Formula; Symmetry; Case; Method; Remark; Result
calcium palladium boride CaPd₃B; Pm3̄m; -; GGA-PBEsol; -; "density 8.061 g/cm³; mean distance to the nearest neighbour 2.296 Å; lattice constant a 4.240 Å; mean distance from the Ca site to its 12 nearest neighbours 2.998 Å"
titanium iridium silicide TiIrSi; Pnma; at 10 GPa; PBEsol+DMFT; -; "largest lasting moment of a d shell in the paramagnet 0.170 μB; largest instantaneous moment of a d shell 1.604 μB; mass enhancement of the quasiparticles 1.130"
CaMgV4O10; Amm2; -; r2SCAN+rVV10; -; net magnetic moment 0.2 μB/atom
intermetallic V₂MoFe; Fm3̄m; -; r2SCAN+rVV10; doubtful; mean Fermi velocity 2.688 10⁵ m/s